Calculated properties

amorphous SiO2 with 4.1 OH per nm², reaction [CHO2]* + Hf(NMe2)4 → NMe2* + [CHO2]Hf(NMe2)3 (Hf(NMe2)4 = tetrakis(dimethylamido)hafnium) at a full inhibitor layer of HCOOH (bound by HCOOH + OH* → CHO2* + H2O; 4.1 per nm²), less one molecule per cell,, 1.45 nm² cell; r²SCAN+rVV10 (remark: not checked against measurements; a higher saddle may lie on the way; one patch of a glass that a learned potential made; the slab has a lower form); transition-state energy (relative to the separated reactants) -0.25 eV; activation barrier (from the adsorbed state) 0.86 eV